DFT results

Cu4Si (No. 87) by r²SCAN with the RPA's correction => mean energy of a set of vacancies with the RPA's correction 0.73 eV
Y2Rh2Al (No. 71) by r²SCAN with the RPA's correction => mean energy of a set of vacancies with the RPA's correction 1.89 eV
D03 Ta3W (No. 225) by r²SCAN with the RPA's correction => mean energy of a set of vacancies with the RPA's correction 3.29 eV
Rh2AlGe2 (No. 164) by r²SCAN with the RPA's correction => mean energy of a set of vacancies with the RPA's correction 1.41 eV
PdCu2 (No. 139) by r²SCAN with the RPA's correction => mean energy of a set of vacancies with the RPA's correction 1.04 eV
Pd2Bi (No. 139) by r²SCAN with the RPA's correction => mean energy of a set of vacancies with the RPA's correction 1.20 eV
MgPd2Cu (I4/mmm) by r²SCAN with the RPA's correction => mean energy of a set of vacancies with the RPA's correction 1.22 eV
B2 RhGa (No. 221) by r²SCAN with the RPA's correction => mean energy of a set of vacancies with the RPA's correction 0.37 eV
SrPt5 (P6/mmm) by r²SCAN with the RPA's correction => mean energy of a set of vacancies with the RPA's correction 1.37 eV
orthorhombic nickel monosilicide (No. 62) by r²SCAN with the RPA's correction => mean energy of a set of vacancies with the RPA's correction 1.34 eV
BaPt3Ga2 (No. 191) by r²SCAN with the RPA's correction => mean energy of a set of vacancies with the RPA's correction 1.26 eV
NiAs-type PtBi (P63/mmc) by r²SCAN+rVV10 with the RPA's correction => mean energy of a set of vacancies with the RPA's correction 1.25 eV